First-principles data

r2SCAN+U run on Bi2Fe3AlO9 (Pbam), random alloy finished: ⟨d_NN(Fe–O)⟩ = 1.96 angstrom, ⟨d_NN(Al–O)⟩ = 1.86 angstrom
r2SCAN run on YNiGe3 (Cmmm), neutral Y vacancy defect (Vac_Y), Y-rich growth conditions finished: formation energy before geometry optimization = 4.10 eV, change in total magnetization = 0.0 Bohr magnetons
r2SCAN with HSE06 band edges run on orthorhombic scandium molybdate, antisite Mo on the Sc sublattice (Mo_Sc) (remark: further charges may be stable) finished: zero-phonon line (ZPL) for electron capture at q = +2 = 2.67 eV, lattice relaxation energy for electron capture by the +2 charge state = 0.64 eV, average vibrational quantum for electron capture by a centre of charge +2 = 97 meV, lower bound to the Huang-Rhys S factor for electron capture at a centre in charge state +2 = 6.6, classical barrier for electron capture by multiphonon emission at a center of charge +2 = 1.60 eV, emission peak energy for radiative electron capture in charge state +2 = 2.03 eV
r2SCAN run on MgSiP0.233As1.767 (I-42d), configurationally random alloy finished: ΔE_mix = 1.8 meV atom⁻¹, alloy interaction parameter = 0.035 eV per shared site, density = 3.45 g/cm^3, excess volume relative to Vegard's law = 0.0 %
r2SCAN with HSE06 band edges run on Pb2ZrTiO6 (P4mm), Al on Zr's site, in the growth that favours it most finished: formation energy at the VBM for charge state +1 = 1.60 eV, formation energy at the VBM for charge state 0 = 1.71 eV, formation energy at the VBM for charge state -1 = 2.02 eV
r2SCAN with HSE06 band edges run on K2MgH4 (I4/mmm), interstitial Mg (Mg_i), μ_i fixed by the host's decomposition phases (remark: further charges may be stable) finished: formation energy ΔE_f with the Fermi level at the center of the bandgap = 2.09 eV
r2SCAN run on Ba8Pt5 (Amm2), (031) slab, top layer Ba, then Pt and Ba finished: vacuum work function = 2.27 eV
r2SCAN run on Ag3SbO4 (P4_122), (110) slab, top layer AgO, then SbO2 finished: E_surf = 0.68 J/m²